Computed values

compound  symmetry  theory  remark  calculated band gap [eV]
ordered YAs0.2P0.8  #71  HSE  -  0.00
cubic barium chloride  #225  HSE  -  6.91
AgCo3Pd2Se8  #160  HSE  -  0.00
C4H7Al3FN2O12P3  #2  HSE  -  6.14
Pd6Ag3Sb  P21/m  r²SCAN  -  0.00
C6H10O3  #15  r2SCAN+rVV10  -  5.29
Hg2ReF6  #65  r2SCAN+rVV10  -  0.00
Rb2InNp3O12  #12  r2SCAN+U  -  1.56
C12H15N3O7S  #4  HSE  -  3.49
AgCu3F9  #11  HSE  -  0.00
Rb2AgHg2Cl8  #12  r2SCAN+rVV10  -  0.67
Li2W(PO4)2  #14  HSE  -  1.97
Rb4Ce3PuSe8  #166  HSE  -  2.48
Cs3UF8  #186  r2SCAN+U  -  2.25
SrN2 (strontium diazenide)  #136  r²SCAN  -  0.36
PmGdV2O8  I-4m2  HSE  4f levels left out  4.49
In3SnS6  #11  HSE  -  0.00
Tb2Mn3Cu9P7  #174  r²SCAN  4f levels left out  0.00
NaTlBa2Br6  #146  HSE  -  4.90
Tl2BaSn2S4  #12  HSE  -  0.85
KPr(CO3)2  #15  HSE  4f levels left out  6.02
Zr2BeP  #11  r²SCAN  -  0.00
Co2NiPt9  #123  HSE  -  0.00
C22H12S2  #1  HSE  -  1.88
K2Zn2TeO6  C2/m  HSE  -  4.03
K2CaSn2S4  #12  HSE  -  1.60
CsLiTcBr6  #149  r2SCAN+rVV10  -  1.95
RbUBr6 (rubidium hexabromouranate(V))  #148  HSE  -  2.86
Tl2NbBr4Cl2  #12  r2SCAN+rVV10  -  0.56
HfVB3  #63  r²SCAN  -  0.00
Fr2AgNiF6  #139  HSE  -  1.77
PdSi64  R-3m  HSE  -  0.92